Relaxed structures from a DFT study of NO adsorbed on hydroxylated β-Ga2O3(010), with 5.8 terminal OH and 5.8 bridging OH per nm²

They can include metastable forms and reference structures, such as a clean host or a free molecule. Learned potentials proposed many of the starting structures, and made any amorphous part.

A slab (Ga48H32NO89, net moment 1 μB), relaxed in r2SCAN+rVV10 with the first 64 atoms held:
170
Lattice="11.595 0 0 -2.9132 11.8541 0 0 0 29" pbc="T T F"
H 0.086 2.013 5
H 5.877 2.017 5.003
H 3.481 5.823 5.08
H 9.279 5.826 5.08
H 0.776 6.104 5.14
H 6.575 6.106 5.142
H 3.143 9.469 5.338
H 8.938 9.467 5.337
O 2.661 6.245 5.365
O 8.458 6.245 5.366
O -0.102 5.953 5.536
O 5.697 5.956 5.538
O 2.764 10.25 5.752
O 8.56 10.249 5.751
O -0.211 1.915 5.909
O 5.583 1.913 5.912
H -0.789 7.461 6.334
H 5.008 7.463 6.335
H 4.661 0.448 6.402
H 10.461 0.448 6.402
H -1.98 11.414 6.382
H 3.818 11.414 6.382
H 4.384 3.201 6.571
H 10.173 3.206 6.567
Ga 0.117 4.928 7.009
Ga 5.914 4.929 7.009
Ga 2.827 6.977 6.999
Ga 8.624 6.977 7
O 1.466 0.061 7.066
O 7.263 0.061 7.067
O -1.32 7.886 7.054
O 4.476 7.888 7.054
O 1.3 11.826 7.138
O 7.098 11.827 7.137
O 1.547 3.789 7.156
O 7.344 3.789 7.156
O 4.306 3.982 7.152
O 10.102 3.982 7.155
O 1.374 8.075 7.207
O 7.172 8.075 7.207
Ga 1.709 9.922 7.244
Ga 7.506 9.922 7.244
Ga 1.116 1.959 7.26
Ga 6.912 1.959 7.261
Ga 2.921 4.041 8.534
Ga 8.717 4.042 8.535
Ga 4.236 1.048 8.644
Ga 10.034 1.049 8.644
O 2.686 2.036 8.598
O 8.483 2.036 8.598
O 0.06 5.902 8.586
O 5.857 5.903 8.587
O 2.857 5.961 8.554
O 8.654 5.961 8.554
Ga -0.029 7.827 8.558
Ga 5.768 7.827 8.558
O 0.17 9.835 8.603
O 5.967 9.835 8.604
Ga -1.381 10.825 8.586
Ga 4.416 10.825 8.587
O 2.834 9.941 8.747
O 8.632 9.941 8.747
O 0.025 1.931 8.768
O 5.823 1.93 8.769
O 4.15 3.978 10.047
O 9.947 3.978 10.047
O -1.292 7.879 10.043
O 4.505 7.88 10.041
O 1.542 3.848 10.132
O 7.339 3.848 10.132
Ga -0.036 4.838 10.067
Ga 5.762 4.838 10.068
Ga 2.897 7.004 10.072
Ga 8.696 7.002 10.074
O 1.33 8.014 10.14
O 7.129 8.014 10.14
O 4.274 0.047 10.187
O 10.074 0.048 10.188
Ga 1.329 1.869 10.219
Ga 7.128 1.867 10.219
Ga 1.549 9.991 10.213
Ga 7.348 9.992 10.214
O -1.403 11.814 10.157
O 4.397 11.813 10.158
Ga 2.982 4.043 11.56
Ga 8.78 4.042 11.56
O 0.05 5.9 11.568
O 5.848 5.902 11.569
O 2.817 5.961 11.592
O 8.615 5.961 11.595
Ga -0.129 7.818 11.574
Ga 5.674 7.819 11.564
O 0.091 9.8 11.646
O 5.89 9.798 11.649
Ga 4.352 1.066 11.729
Ga 10.15 1.065 11.731
O 0.17 1.927 11.741
O 5.968 1.924 11.74
O 2.774 2.062 11.657
O 8.572 2.058 11.657
O 2.706 9.941 11.746
O 8.507 9.938 11.749
Ga -1.477 10.813 11.713
Ga 4.32 10.811 11.713
O 4.289 4.008 13.001
O 10.086 3.999 12.999
O -1.398 7.837 13.039
O 4.389 7.843 13.022
Ga 0.076 4.889 13.084
Ga 5.878 4.891 13.086
Ga 2.803 6.961 13.135
Ga 8.61 6.958 13.141
O 4.26 0.036 13.249
O 1.636 3.911 13.17
O 7.431 3.907 13.167
O 1.249 7.943 13.164
O 7.05 7.943 13.168
Ga 1.437 9.962 13.229
Ga 7.243 9.957 13.234
O 10.062 0.032 13.252
Ga 1.407 1.898 13.256
Ga 7.204 1.895 13.255
O -1.443 11.832 13.261
O 4.361 11.828 13.263
Ga 3.206 3.993 14.513
Ga 9.003 3.99 14.512
Ga 5.508 7.848 14.53
O 0.017 1.966 14.642
O 5.814 1.968 14.639
O 2.776 2.165 14.635
O 8.572 2.162 14.635
O 0.087 5.932 14.612
O 5.896 5.947 14.61
Ga -0.262 7.843 14.559
O 0.031 9.704 14.571
O 5.838 9.696 14.581
O 2.853 5.89 14.676
O 8.644 5.878 14.675
O 2.732 9.9 14.734
Ga 4.205 1.025 14.816
Ga 10.002 1.024 14.817
O 8.531 9.898 14.754
Ga -1.41 10.804 14.805
Ga 4.388 10.796 14.804
H -0.039 2.742 15.23
H 5.761 2.744 15.227
H -0.363 5.438 15.338
H 5.442 5.463 15.339
H 3.374 6.388 15.365
H 9.183 6.388 15.353
H 2.203 10.328 15.451
H 7.996 10.334 15.463
O 4.522 4.046 15.872
O 10.318 4.035 15.876
O -1.413 7.532 16.011
O 4.463 7.539 16.034
H -1.893 8.313 16.305
O 7.309 11.846 16.282
O 1.524 11.851 16.282
O -1.235 11.532 16.441
O 4.549 11.509 16.448
H 4.179 8.333 16.494
N 1.199 7.764 16.634
H 0.86 0.098 16.733
H 6.638 0.067 16.735
H 0.65 11.687 16.679
H 6.433 11.686 16.676
H 4.215 4.012 16.782
H 10.008 4.008 16.784
O 1.429 8.662 17.305

A slab (Ga48H32NO89, net moment 1 μB), relaxed in r2SCAN+rVV10 with the first 64 atoms held:
170
Lattice="11.595 0 0 -2.9132 11.8541 0 0 0 29" pbc="T T F"
H 0.086 2.013 5
H 5.877 2.017 5.003
H 3.481 5.823 5.08
H 9.279 5.826 5.08
H 0.776 6.104 5.14
H 6.575 6.106 5.142
H 3.143 9.469 5.338
H 8.938 9.467 5.337
O 2.661 6.245 5.365
O 8.458 6.245 5.366
O -0.102 5.953 5.536
O 5.697 5.956 5.538
O 2.764 10.25 5.752
O 8.56 10.249 5.751
O -0.211 1.915 5.909
O 5.583 1.913 5.912
H -0.789 7.461 6.334
H 5.008 7.463 6.335
H 4.661 0.448 6.402
H 10.461 0.448 6.402
H -1.98 11.414 6.382
H 3.818 11.414 6.382
H 4.384 3.201 6.571
H 10.173 3.206 6.567
Ga 0.117 4.928 7.009
Ga 5.914 4.929 7.009
Ga 2.827 6.977 6.999
Ga 8.624 6.977 7
O 1.466 0.061 7.066
O 7.263 0.061 7.067
O -1.32 7.886 7.054
O 4.476 7.888 7.054
O 1.3 11.826 7.138
O 7.098 11.827 7.137
O 1.547 3.789 7.156
O 7.344 3.789 7.156
O 4.306 3.982 7.152
O 10.102 3.982 7.155
O 1.374 8.075 7.207
O 7.172 8.075 7.207
Ga 1.709 9.922 7.244
Ga 7.506 9.922 7.244
Ga 1.116 1.959 7.26
Ga 6.912 1.959 7.261
Ga 2.921 4.041 8.534
Ga 8.717 4.042 8.535
Ga 4.236 1.048 8.644
Ga 10.034 1.049 8.644
O 2.686 2.036 8.598
O 8.483 2.036 8.598
O 0.06 5.902 8.586
O 5.857 5.903 8.587
O 2.857 5.961 8.554
O 8.654 5.961 8.554
Ga -0.029 7.827 8.558
Ga 5.768 7.827 8.558
O 0.17 9.835 8.603
O 5.967 9.835 8.604
Ga -1.381 10.825 8.586
Ga 4.416 10.825 8.587
O 2.834 9.941 8.747
O 8.632 9.941 8.747
O 0.025 1.931 8.768
O 5.823 1.93 8.769
O 4.15 3.979 10.048
O -1.293 7.881 10.039
O 4.504 7.879 10.04
O 1.541 3.848 10.132
O 7.34 3.848 10.135
O 9.945 3.979 10.053
Ga -0.037 4.837 10.068
Ga 5.763 4.838 10.07
Ga 2.897 7.002 10.072
Ga 8.695 7.001 10.074
O 1.33 8.014 10.138
O 7.127 8.012 10.139
O 4.275 0.049 10.188
O 10.073 0.047 10.187
Ga 1.329 1.869 10.22
Ga 7.128 1.87 10.219
Ga 1.549 9.993 10.212
Ga 7.347 9.991 10.212
O -1.403 11.814 10.157
O 4.398 11.815 10.157
Ga 2.982 4.043 11.561
Ga 8.783 4.044 11.573
O 0.044 5.902 11.568
O 5.846 5.898 11.573
O 2.812 5.96 11.591
O 8.612 5.962 11.595
Ga -0.125 7.82 11.563
Ga 5.671 7.815 11.565
O 0.092 9.802 11.644
O 5.889 9.796 11.647
Ga 4.354 1.067 11.732
Ga 10.151 1.063 11.73
O 0.17 1.926 11.742
O 5.97 1.925 11.741
O 2.775 2.061 11.658
O 8.574 2.059 11.661
O 2.709 9.942 11.743
O 8.505 9.935 11.744
Ga -1.479 10.81 11.711
Ga 4.322 10.812 11.711
O 4.285 4.01 13.005
O 10.075 4.014 13.022
O 4.385 7.843 13.02
O -1.412 7.855 13.018
Ga 0.072 4.892 13.087
Ga 5.877 4.886 13.092
Ga 2.797 6.96 13.133
Ga 8.603 6.962 13.137
O 10.065 0.023 13.246
O 1.63 3.91 13.171
O 7.436 3.909 13.178
O 7.041 7.94 13.166
O 1.247 7.952 13.154
Ga 1.445 9.961 13.227
Ga 7.24 9.952 13.23
O 4.265 0.033 13.252
Ga 1.407 1.894 13.258
Ga 7.213 1.895 13.251
O -1.439 11.825 13.261
O 4.365 11.827 13.261
Ga 3.194 3.996 14.514
Ga 5.501 7.846 14.53
Ga -0.291 7.854 14.526
O 0.028 1.954 14.648
O 5.812 1.971 14.623
O 2.778 2.161 14.628
O 8.595 2.151 14.627
Ga 8.991 4.01 14.553
O 5.902 5.941 14.621
O 0.119 5.965 14.598
O 0.047 9.7 14.584
O 5.838 9.695 14.585
O 2.853 5.896 14.672
O 8.671 5.914 14.685
O 2.742 9.888 14.738
O 8.538 9.886 14.739
Ga 4.206 1.027 14.817
Ga 10.021 1.008 14.813
Ga -1.405 10.798 14.806
Ga 4.391 10.801 14.807
H 5.796 2.727 15.234
H -0.066 2.757 15.2
H -0.327 5.464 15.324
H 5.422 5.464 15.339
H 3.386 6.398 15.355
H 9.208 6.428 15.361
H 2.206 10.302 15.456
H 8.004 10.294 15.461
O 10.402 4.042 15.837
O 4.478 4.053 15.895
O -1.334 7.526 16.03
O 4.453 7.518 16.027
O 4.441 0.003 16.286
O 7.31 11.84 16.288
N 7.443 3.648 16.425
H -1.715 8.308 16.439
H 4.062 8.301 16.426
O -1.236 11.524 16.442
O 4.534 11.556 16.434
H 6.594 0.05 16.728
H 0.86 0.1 16.725
H 0.654 11.695 16.685
H 6.434 11.688 16.683
H 10.157 4.046 16.765
H 4.141 4.053 16.795
O 7.755 3.485 17.515

A slab (Ga48H32NO89, net moment 1 μB), relaxed in r2SCAN+rVV10 with the first 64 atoms held:
170
Lattice="11.595 0 0 -2.9132 11.8541 0 0 0 29" pbc="T T F"
H 0.086 2.013 5
H 5.877 2.017 5.003
H 3.481 5.823 5.08
H 9.279 5.826 5.08
H 0.776 6.104 5.14
H 6.575 6.106 5.142
H 3.143 9.469 5.338
H 8.938 9.467 5.337
O 2.661 6.245 5.365
O 8.458 6.245 5.366
O -0.102 5.953 5.536
O 5.697 5.956 5.538
O 2.764 10.25 5.752
O 8.56 10.249 5.751
O -0.211 1.915 5.909
O 5.583 1.913 5.912
H -0.789 7.461 6.334
H 5.008 7.463 6.335
H 4.661 0.448 6.402
H 10.461 0.448 6.402
H -1.98 11.414 6.382
H 3.818 11.414 6.382
H 4.384 3.201 6.571
H 10.173 3.206 6.567
Ga 0.117 4.928 7.009
Ga 5.914 4.929 7.009
Ga 2.827 6.977 6.999
Ga 8.624 6.977 7
O 1.466 0.061 7.066
O 7.263 0.061 7.067
O -1.32 7.886 7.054
O 4.476 7.888 7.054
O 1.3 11.826 7.138
O 7.098 11.827 7.137
O 1.547 3.789 7.156
O 7.344 3.789 7.156
O 4.306 3.982 7.152
O 10.102 3.982 7.155
O 1.374 8.075 7.207
O 7.172 8.075 7.207
Ga 1.709 9.922 7.244
Ga 7.506 9.922 7.244
Ga 1.116 1.959 7.26
Ga 6.912 1.959 7.261
Ga 2.921 4.041 8.534
Ga 8.717 4.042 8.535
Ga 4.236 1.048 8.644
Ga 10.034 1.049 8.644
O 2.686 2.036 8.598
O 8.483 2.036 8.598
O 0.06 5.902 8.586
O 5.857 5.903 8.587
O 2.857 5.961 8.554
O 8.654 5.961 8.554
Ga -0.029 7.827 8.558
Ga 5.768 7.827 8.558
O 0.17 9.835 8.603
O 5.967 9.835 8.604
Ga -1.381 10.825 8.586
Ga 4.416 10.825 8.587
O 2.834 9.941 8.747
O 8.632 9.941 8.747
O 0.025 1.931 8.768
O 5.823 1.93 8.769
O 4.151 3.978 10.046
O 9.948 3.98 10.048
O -1.294 7.879 10.04
O 4.504 7.88 10.04
O 1.542 3.847 10.132
O 7.339 3.848 10.134
Ga -0.035 4.838 10.068
Ga 5.762 4.838 10.069
Ga 2.898 7.002 10.074
Ga 8.694 7.002 10.074
O 1.33 8.014 10.14
O 7.128 8.014 10.139
O 4.276 0.046 10.187
O 10.072 0.049 10.188
Ga 1.329 1.868 10.219
Ga 7.128 1.869 10.221
Ga 1.55 9.991 10.214
Ga 7.348 9.993 10.213
O -1.4 11.813 10.157
O 4.395 11.814 10.158
Ga 2.984 4.041 11.56
Ga 8.782 4.043 11.562
O 0.05 5.903 11.568
O 5.846 5.902 11.57
O 2.816 5.959 11.592
O 8.61 5.96 11.594
Ga -0.128 7.819 11.565
Ga 5.671 7.819 11.565
O 0.091 9.797 11.649
O 5.888 9.8 11.648
Ga 4.355 1.065 11.727
Ga 10.15 1.064 11.733
O 0.172 1.922 11.742
O 5.97 1.925 11.743
O 2.777 2.059 11.658
O 8.574 2.062 11.66
O 2.707 9.939 11.748
O 8.505 9.942 11.746
Ga -1.477 10.813 11.714
Ga 4.319 10.812 11.713
O 4.296 4.004 12.997
O 10.088 4.01 13.001
O -1.413 7.841 13.02
O 4.381 7.845 13.018
Ga 0.084 4.891 13.086
Ga 5.879 4.896 13.091
Ga 2.801 6.951 13.14
Ga 8.595 6.958 13.14
O 4.261 0.028 13.244
O 1.64 3.91 13.165
O 7.432 3.909 13.177
O 1.25 7.944 13.168
O 7.04 7.945 13.16
Ga 1.446 9.955 13.236
Ga 7.238 9.958 13.23
O 10.06 0.032 13.254
Ga 1.41 1.897 13.256
Ga 7.206 1.897 13.26
O -1.437 11.827 13.266
O 4.359 11.831 13.259
Ga 3.217 3.991 14.515
Ga 9.009 3.993 14.517
Ga -0.296 7.845 14.53
Ga 5.493 7.854 14.53
O 0.02 1.977 14.633
O 2.781 2.165 14.635
O 8.583 2.163 14.636
O 0.111 5.948 14.609
O 5.906 5.96 14.611
O 0.04 9.692 14.582
O 5.834 9.697 14.585
O 5.826 1.943 14.662
O 2.865 5.88 14.677
O 8.656 5.888 14.678
O 8.533 9.879 14.733
Ga 4.205 1.017 14.806
Ga 10.014 1.024 14.822
O 2.741 9.913 14.755
Ga -1.413 10.79 14.804
Ga 4.396 10.815 14.809
H -0.032 2.75 15.225
H 5.714 2.762 15.189
H -0.344 5.461 15.336
H 5.471 5.478 15.352
H 3.393 6.387 15.364
H 9.188 6.396 15.36
H 2.203 10.321 15.476
H 8.006 10.302 15.454
O 4.559 4.039 15.845
O 10.332 4.045 15.87
O -1.349 7.514 16.023
O 4.434 7.522 16.017
O 1.441 11.835 16.28
O 7.359 11.85 16.283
H -1.728 8.294 16.438
H 4.038 8.298 16.423
O -1.272 11.508 16.447
O 4.625 11.571 16.424
H 6.857 0.362 16.65
H 0.544 11.692 16.64
H 0.805 0.046 16.733
H 4.327 3.752 16.733
H 6.479 11.68 16.669
H 10.032 4.033 16.783
N 5.401 1.688 17.939
O 5.225 1.251 18.986

A slab (Ga48H32NO89, net moment 1 μB), relaxed in r2SCAN+rVV10 with the first 64 atoms held:
170
Lattice="11.595 0 0 -2.9132 11.8541 0 0 0 29" pbc="T T F"
H 0.086 2.013 5
H 5.877 2.017 5.003
H 3.481 5.823 5.08
H 9.279 5.826 5.08
H 0.776 6.104 5.14
H 6.575 6.106 5.142
H 3.143 9.469 5.338
H 8.938 9.467 5.337
O 2.661 6.245 5.365
O 8.458 6.245 5.366
O -0.102 5.953 5.536
O 5.697 5.956 5.538
O 2.764 10.25 5.752
O 8.56 10.249 5.751
O -0.211 1.915 5.909
O 5.583 1.913 5.912
H -0.789 7.461 6.334
H 5.008 7.463 6.335
H 4.661 0.448 6.402
H 10.461 0.448 6.402
H -1.98 11.414 6.382
H 3.818 11.414 6.382
H 4.384 3.201 6.571
H 10.173 3.206 6.567
Ga 0.117 4.928 7.009
Ga 5.914 4.929 7.009
Ga 2.827 6.977 6.999
Ga 8.624 6.977 7
O 1.466 0.061 7.066
O 7.263 0.061 7.067
O -1.32 7.886 7.054
O 4.476 7.888 7.054
O 1.3 11.826 7.138
O 7.098 11.827 7.137
O 1.547 3.789 7.156
O 7.344 3.789 7.156
O 4.306 3.982 7.152
O 10.102 3.982 7.155
O 1.374 8.075 7.207
O 7.172 8.075 7.207
Ga 1.709 9.922 7.244
Ga 7.506 9.922 7.244
Ga 1.116 1.959 7.26
Ga 6.912 1.959 7.261
Ga 2.921 4.041 8.534
Ga 8.717 4.042 8.535
Ga 4.236 1.048 8.644
Ga 10.034 1.049 8.644
O 2.686 2.036 8.598
O 8.483 2.036 8.598
O 0.06 5.902 8.586
O 5.857 5.903 8.587
O 2.857 5.961 8.554
O 8.654 5.961 8.554
Ga -0.029 7.827 8.558
Ga 5.768 7.827 8.558
O 0.17 9.835 8.603
O 5.967 9.835 8.604
Ga -1.381 10.825 8.586
Ga 4.416 10.825 8.587
O 2.834 9.941 8.747
O 8.632 9.941 8.747
O 0.025 1.931 8.768
O 5.823 1.93 8.769
O 4.15 3.979 10.047
O 9.948 3.978 10.047
O -1.293 7.879 10.04
O 4.504 7.88 10.04
O 1.542 3.848 10.133
O 7.339 3.846 10.132
Ga -0.035 4.838 10.069
Ga 5.763 4.838 10.068
Ga 2.897 7.002 10.074
Ga 8.695 7.003 10.072
O 1.33 8.014 10.14
O 7.128 8.015 10.14
O 4.274 0.048 10.188
O 10.074 0.048 10.188
Ga 1.329 1.869 10.22
Ga 7.127 1.867 10.22
Ga 1.55 9.992 10.213
Ga 7.347 9.992 10.213
O -1.402 11.814 10.157
O 4.396 11.813 10.158
Ga 2.983 4.044 11.561
Ga 8.783 4.04 11.561
O 0.051 5.902 11.57
O 5.846 5.903 11.568
O 2.816 5.961 11.595
O 8.611 5.957 11.588
Ga -0.127 7.819 11.567
Ga 5.67 7.82 11.565
O 0.09 9.8 11.648
O 5.888 9.8 11.649
Ga 4.351 1.065 11.732
Ga 10.152 1.064 11.731
O 0.171 1.926 11.742
O 5.969 1.921 11.742
O 2.774 2.062 11.659
O 8.574 2.059 11.658
O 2.706 9.941 11.747
O 8.505 9.941 11.748
Ga -1.478 10.814 11.714
Ga 4.319 10.812 11.714
O 4.291 4.005 13
O 10.091 4.008 13.002
O -1.412 7.837 13.02
O 4.386 7.846 13.023
Ga 0.081 4.9 13.094
Ga 5.879 4.888 13.082
Ga 2.8 6.961 13.14
Ga 8.598 6.95 13.135
O 1.636 3.914 13.175
O 7.433 3.904 13.164
O 1.244 7.943 13.166
O 7.047 7.944 13.164
Ga 1.438 9.956 13.231
Ga 7.242 9.959 13.233
O 4.258 0.032 13.251
O 10.062 0.033 13.252
Ga 1.407 1.899 13.258
Ga 7.205 1.895 13.258
O -1.441 11.832 13.263
O 4.363 11.829 13.264
Ga 3.21 3.994 14.514
Ga 9.005 3.994 14.513
Ga -0.303 7.848 14.542
Ga 5.51 7.846 14.528
O 0.018 1.97 14.643
O 5.816 1.963 14.646
O 2.78 2.166 14.636
O 8.575 2.166 14.637
O 5.902 5.945 14.603
O 0.1 5.951 14.626
O 0.029 9.696 14.578
O 5.84 9.695 14.581
O 2.86 5.889 14.679
O 8.644 5.878 14.67
O 2.732 9.905 14.738
Ga 4.204 1.022 14.818
Ga 10.004 1.026 14.817
O 8.531 9.899 14.754
Ga -1.41 10.806 14.809
Ga 4.392 10.795 14.805
H -0.043 2.75 15.225
H 5.753 2.744 15.226
H -0.367 5.455 15.342
H 5.448 5.462 15.334
H 9.178 6.405 15.347
H 3.383 6.392 15.367
H 2.202 10.354 15.443
H 7.996 10.337 15.462
O 4.531 4.041 15.87
O 10.327 4.044 15.871
O -1.44 7.53 15.989
O 4.476 7.521 16.032
H -1.923 8.307 16.285
O 1.52 11.829 16.275
O 7.315 11.847 16.281
O 4.558 11.513 16.445
O -1.234 11.553 16.434
H 4.147 8.305 16.479
H 0.857 0.112 16.726
H 6.653 0.085 16.732
O 1.442 7.914 16.695
H 0.646 11.671 16.677
H 6.439 11.686 16.677
H 4.229 4.021 16.781
H 10.021 4.013 16.781
N 1.187 8.682 17.509
